Calculated properties

We ran DFT (r2SCAN) on Ni4CdP3 [#44] and found that its colour CIELAB (L*) is 78, its colour CIELAB (a*) is -2, its colour CIELAB (b*) is 5 and its colour CIELAB (C*) is 5. We ran DFT (r2SCAN) on Pd3Ga2 [#166] and found that its permittivity at 633 nm (ε1) is -9.2 and its permittivity at 633 nm (ε2) is 13. When La4GePSe2 [#10] is calculated with r2SCAN+rVV10, the volume is 28.8 Å³ per atom. We ran DFT (r2SCAN) on MoPd2Au [#160] and found that its formation energy is -0.05 eV per atom. We ran DFT (r2SCAN) on Ag2PtO4 [#12] and found that its plasma frequency is 1.01 eV, its rms Fermi velocity is 1.90 ×10⁵ m/s, its resistivity times mean free path is 99.7 ×10⁻¹⁶ Ω m², its lowest plasma frequency is 0.68 eV, its highest plasma frequency is 1.21 eV and its resistivity times mean free path along best axis is 77.5 ×10⁻¹⁶ Ω m². When Rb2LiVI6 [#12] is calculated with hybrid DFT (HSE06), the calculated band gap is 1.71 eV. When La3Pd4Ge2Si2 [#71] is calculated with DFT (r2SCAN), the states at the Fermi level is 0.67 per eV per atom. We ran hybrid DFT (HSE06) on CaGa2Sb2 [#166] and found that its calculated band gap is 0.00 eV. We ran r2SCAN+rVV10 on La2ZnSnBi3 [#115] and found that its states at the Fermi level per eV per atom of its element (Bi 6p) is 0.40. We ran DFT (r2SCAN) on TbAsSe [Pnma] (remark: metallic, and in good metals electrons carry most of the heat) and found that its bulk over shear modulus is 1.51, its longitudinal sound speed is 4.44 km/s, its transverse sound speed is 2.64 km/s, its mean sound speed is 2.92 km/s, its Debye temperature is 308 K and its minimum lattice thermal conductivity is 0.68 W/(m K). We ran DFT (r2SCAN) on La4Al5Br2 [#65] and found that its absorption of a small sphere in water (400 to 700 nm) is 22 μm²/μm³ and its absorption of a small sphere in water (700 to 1350 nm) is 7.6 μm²/μm³. We ran DFT (r2SCAN) on MnNiSb4 [#10] and found that its formation energy is -0.14 eV per atom.